First-principles data

Compound & Space group & Case & Theory & Remark & Result \\
\hline
Hf$_2$W$_2$N$_3$ & Imm2, #44 & - & DFT-PBEsol & - & average volume per atom 11.8 Å3/atom \\
MoMn2Al & Fm-3m & - & DFT-r2SCAN & doubtful & average volume per atom 14.5 Å3/atom \\
WMo$_2$S$_2$Se$_4$ & Cm, #8 & - & HISS+SOC & - & theoretical E$_g$ (direct) 1.808 eV \\
ScInN$_2$ & P2/m, #10 & - & DFT-r2SCAN & - & average volume per atom 12.0 Å3/atom \\
ScZrZn$_2$ & Amm2, #38 & - & DFT-PBEsol & - & VRH Poisson's ratio 0.332; longitudinal sound velocity v$_l$ (polycrystalline) 4.842 km/s; polycrystalline transverse sound velocity 2.427 km/s; elastic-constant Debye temperature T$_D$ 307.7 K \\
YScIn$_2$N$_4$ & Pmm2, #25 & -1% [001] uniaxial strain & MS1 & - & average volume per atom 12.9 Å3/atom \\
MgZn3F8 & Immm & - & DFT-PBEsol & - & frequency of the lowest Γ-point optical mode (negative values denote imaginary frequencies) 68.37 cm^-1; average electronic part of the relative permittivity 2.449; isotropically averaged refractive index n(λ → ∞) 1.565 \\
Cd$_3$ZnO$_4$ & P$\bar{4}$3m, #215 & - & PBEsol+D3(BJ) & - & average volume per atom 14.6 Å3/atom \\
BaPt$_3$ & R$\bar{3}$m, #166 & - & BEEF-vdW & doubtful & DOS near E$_F$ (about ±0.2 eV) 0.606 states/eV per atom; mean Fermi speed 5.403 10⁵ m/s \\
CaLa$_2$Co$_2$ & P2/m, #10 & - & MACE-MPA-0 (machine-learned potential) & doubtful: it relaxed to a cell whose proportions differ from the given one's by over 8% & average volume per atom 26.9 Å3/atom \\
TaMo$_3$Au$_2$ & Amm2, #38 & - & r2SCAN+D3(BJ)-ATM+SOC & - & formation energy per atom 0.06 eV/atom \\
BaSrGe & F$\bar{4}$3m, #216 & - & DFT (LDA) & - & frequency of the lowest Γ-point optical mode (negative values denote imaginary frequencies) 97.12 cm^-1 \\
aluminum vanadate & F$\bar{4}$3m, #216 & - & DFT-PBEsol & - & average volume per atom 21.1 Å3/atom \\
AlIn$_3$P$_2$AsSb & P1, #1 & +1% [010] uniaxial strain & DFT-r2SCAN & - & average volume per atom 27.1 Å3/atom \\
Zr2SiGeO8 & I-4m2 & - & DFT-PBEsol & - & formation energy per atom -2.96 eV/atom \\
In4N3P & Cm & - & PET-OMAD-S (machine-learned potential) & without LO-TO splitting & top zone-centre optical mode 508 cm^-1 \\
Mg$_4$SeTe$_3$ & R3m, #160 & (0001) biaxial strain, ε = -0.8% & evGW0@r2SCAN & - & theoretical E$_g$ (direct) 3.619 eV \\
dichlorodifluoromethane & Fdd2, #43 & pressure: 1.5 GPa & r2SCAN+D3(BJ) & - & theoretical E$_g$ 5.96 eV \\
B2 rhodium aluminide & - & - & PET-OMAD-S (machine-learned potential) & - & incompressibility 190 GPa \\
K$_2$Li$_2$HfTe$_4$ & C222, #21 & - & r2SCAN+D3(BJ)-ATM & - & formation energy per atom -1.17 eV/atom \\
ScTeH & P-6m2 & - & DFT-PBEsol & doubtful & conduction-band effective mass 0.30 m0 \\
TaVWRu & P4mm, #99 & - & DFT-PBEsol & - & elastic-constant Debye temperature T$_D$ 371.2 K \\
GeS2 & I-42d & +2.4% biaxial strain in the (110) plane & DFT-HSE06 & - & frequency of the lowest Γ-point optical mode (negative values denote imaginary frequencies) 91.16 cm^-1 \\
Hf2NiGa3 & R-3m & - & LAK & - & formation energy per atom -0.48 eV/atom \\